crystal, symmetry, system, functional, remark, result, observed
α-sodium aluminum dioxide, -, "neutral H in an interstitial position (Hᵢ), 52-atom supercell", DFT-LDA, -, net spin moment of the cell 1 μB; largest spin moment on one atom 0.507 μB, -
HfO2, -, "(100) film, about 8 Å thick", DFT (PBEsol), -, lattice constant a 5.018 Å; lattice constant b 5.040 Å; mean distance to the nearest neighbour 1.989 Å; height between the outermost atoms 7.248 Å, -
Ta₂PdS₆, C2/m, "S-site Sb (SbS) (site 1 of 3), substituted fraction x = 1/18", PBE+D3(BJ), -, lattice constant a 11.89 Å; lattice constant b 3.236 Å; lattice constant c 9.761 Å; mean distance from the doped site to its 3 nearest neighbours 2.942 Å; change in volume per atom 1.247 %, -
phenacite-type trigermanium tetranitride, -, "(0001) facet, film thickness 6.2 Å", PW91, -, ionization potential 6.09 eV, -
Si₂GeC, P4̄m2, -, AM05, doubtful: the cell and its end members may not have kept one structure, energy of mixing from SiGe and SiC in the F-43m structure 406.9 meV/atom, -
trisilicon tetranitride, I4₁/amd, "Si-site Ce (CeSi) (6-fold site), substituted fraction x = 1/12", HSEsol, -, computed widest gap near the Fermi level 2.995 eV; computed gap between filled and empty levels 2.995 eV, undoped Si3N4 (amorphous): band gap = 5.0 eV (stoichiometric)
quartz (silicon(IV) oxide), P3₁21, "(0001) facet, film thickness 12.7 Å", RPBE+D3, -, ionization potential 8.24 eV, SiO2 (amorphous): ionisation energy = 9.4 eV
In₂AlPAs₂, Cm, -, DFT (PBEsol), -, volume 25.3 Å³/atom, -